First-principles data

Compound, Space group, Method, Remark, Mixing energy relative to Cu and Co in the Fm-3m structure [meV atom⁻¹]
CoCu3, Pm-3m, TPSS, doubtful: it includes the strain energy of another functional's geometry, 169.1